First-principles data

At the GGA-PBEsol level, Zr3Nb2O10 in C2/m shows a volume of 10.5 Å³ per atom.